Computed values

Crystal  Space group  Case  Functional  Remark  Result
C5Me5H adsorbed on α-cristobalite SiO2(101) with 4.9 single silanols per nm²  -  coverage 0.61 per nm², intact  RPBE-D3//r²SCAN+rVV10  the same calculation in r2SCAN+rVV10 missed its lab check  adsorption energy E_ads (negative = exothermic) -0.84 eV
an extra Zr atom in amorphous W2N  -  relaxed from the largest voids, mean over sites  r2SCAN  a learned potential made the glass  net Bader charge on Zr at the saddle point of the lowest-barrier jump 1.95 e; atomic volume of Zr from Bader analysis, saddle point of the easiest hop 12.1 Å3; Zr magnetic moment at the saddle point of the easiest hop 0.0 μB; distance between Zr and the closest neighboring atom at the saddle point of the lowest-barrier jump 2.10 Å
reaction Sn(SH)4(g) + e⁻ → Sn(SH)3⁺(g) + SH⁻(g) + e⁻  -  -  CCSD(T)//ωB97X-D3(BJ)  not checked against measurements  thermochemical threshold Eth(0 K) 7.84 eV
a single Cu adatom on W(110) with Pd in a quarter of its top layer  -  -  r²SCAN+rVV10  the added element's arrangement is assumed  shortest adatom–W bond length at the saddle point of the hop with the lowest activation energy 2.44 Å; elevation above the unadsorbed surface's outermost atom at the activated state of the easiest hop 1.87 Å; net atomic charge from Bader analysis at the saddle of the easiest hop -0.06 e; adatom spin moment magnitude (Hirshfeld) at the lowest-barrier hopping saddle point 0.00 μB
Al2Cu(211) surface  I4/mcm  outer planes as cut: Al/Cu/Cu/Al at depths of 0.0/0.2/1.4/1.6 Å, axes: 6.0 × 6.0 × 4.9 Å  optB88-vdW//rev-vdW-DF2  not checked against measurements; the surface reconstructs far from this termination  WF 4.61 eV
loss of Br from Al(N(CH3)2)Br* to form Al(N(CH3)2)* and Br* on the mixed Al/Sc termination of Al3Sc(111)  -  -  harmonic transition-state theory on r²SCAN+rVV10//rev-vdW-DF2  the same calculation in rev-vdW-DF2 missed its lab check on barriers  log10 of the forward rate coefficient in s⁻¹ at 200 °C 9.5; log10 of the forward rate coefficient in s⁻¹ at 300 °C 10.3; log10 of the forward rate coefficient in s⁻¹ at 400 °C 10.8; log10 of the reverse reaction rate per site in s⁻¹ at unit coverages and 300 °C 10.1
reaction Ni(EtCp)2* + O* → Ni(cyclo[C(CHCH3)CHCHCHCH])(EtCp)* + OH* on Ni(111)  -  -  rev-vdW-DF2  the barrier may be too low, as DFT didn't follow the whole path  carbon-hydrogen distance in the activated complex (bond being broken) 1.56 Å; H-O bond length in the transition state (forming bond) 1.10 Å; magnitude of the imaginary vibrational wavenumber at the saddle point, slab kept rigid 402 cm^-1; net Bader charge of the adsorbate at the transition state -0.66 e; zero-point energy contribution to the forward activation barrier -0.15 eV
isolated Cl⁰–Cs⁰ atom pair  -  lowest electronic state found, classical scattering by the repulsive part of the potential, by centre-of-mass energy  scalar-relativistic MP2  not checked against measurements  diffusion cross section at 100 eV 4.99 Å²; diffusion cross section at 300 eV 2.93 Å²; diffusion cross section at 1000 eV 1.42 Å²; diffusion cross section at 3000 eV 0.682 Å²
non-crystalline Si3N4 with 4.3 surface NH2 and 4.3 surface NH per square nanometer  -  tricarbonyl(2,3-dimethylbutadiene)ruthenium adsorbed, 1.16 nm² cell, gas at 10 Pa  transition-state theory on rev-vdW-DF2//r²SCAN+rVV10  not checked against measurements; one patch of a glass that a learned potential made; the slab has a lower form  log10(equilibrium coverage) of the molecularly adsorbed species at 250 °C, as a fraction of sites and with reactions neglected -8.4
r-TiO2 (rutile phase)  -  (100) film strained 50% of the way to the lattice of MoO2, space group Pnnm  r²SCAN+rVV10  not checked against measurements  energy of the strained cell relative to the stress-free cell 40.0 meV per formula unit; avg. in-plane stress (tensile +, compressive −) -4.5 GPa; in-plane strain ε∥ applied via the basal lattice parameter (> 0 for tension) 2.88 %; in-plane lattice-mismatch strain via c (negative if compressive) -2.88 %
gas-phase abstraction pathway from GeCl4 + CH3 to GeCl3 + CH3Cl  -  -  transition-state theory with Eckart tunneling on PBE0-D3(BJ)//ωB97X-D3(BJ)  -  log10 k_HPL at 100 °C (k in cm³/molecule/s) -19.9; log10 k_HPL at 200 °C (k in cm³/molecule/s) -18.3; log10 k_HPL at 300 °C (k in cm³/molecule/s) -17.3; log10 k_HPL at 400 °C (k in cm³/molecule/s) -16.6
Ru(0001) surface with a monolayer of hydrogen adsorbed at fcc hollow sites  -  N atom (in C9H24NO3Si, which has no bond to the surface; bonded to 3 H and C; donating an H bond to O) of reacted (3-aminopropyl)triethoxysilane (turned into C9H24NO3Si (with H from the slab, with no bond to the surface)), coverage 0.63 per nm²  r²SCAN ΔSCF on r²SCAN+rVV10 geometries  not checked against measurements; other products may be lower  initial-state part of the N 1s shift (relative to N bonded to 2 H and C in gaseous APTES, after adding the adsorbate-free surface's work function) 4.76 eV